First-principles data

With r2SCAN on r2SCAN+rVV10 geometries, we obtain for a surface O atom (bonded to Al, and to Mo of the adsorbate; 0.6 Å above the adsorbate-free surface's top heavy atom) beside the adsorbed product of the step O-MoF5* + H2O → O-MoF4(OH)* + HF (earlier: MoF6 binds at O-H and loses F as HF) on hydroxylated α-Al2O3(0001) surface with 15.3 bridging OH groups per nm² (surface coverage 0.73 nm⁻²) (remark: the product may have lower forms) a ground-state QTAIM charge of O of -1.00 e.

Calculations on an O atom (bonded to C, and to Si of the surface) of intact adsorbed benzaldehyde on dehydrated amorphous SiO2 surface exposing strained silicon atoms and bearing 1.4 free OH groups per square nanometer (surface coverage 0.69 nm⁻²) with r2SCAN on r2SCAN+rVV10 geometries (remark: one small patch, and a learned potential made the glass; the surface is metastable, as it has a lower form; at best metastable, as a reacted form is lower) yield a ground-state QTAIM charge of O of -1.28 e, a final-state Bader charge of O, including the core-hole charge of -0.77 e and a number of electrons gained by the adsorbate on core-hole formation from Bader analysis, which overestimates the charge transfer of 0.16.

With r²SCAN, we obtain for the (S_O + V_O) complex in monoclinic HfO2 in P2_1/c (charge 0, on the O site with 3 Hf at 2.04 to 2.14 Å, atom: O with 4 Hf at 2.09 to 2.25 Å, 3.1 Å from the defect) an O Bader charge q (ground state) of -1.35 e and a shift in the QTAIM atomic charge of O from its value in the defect-free crystal of 0.00 e.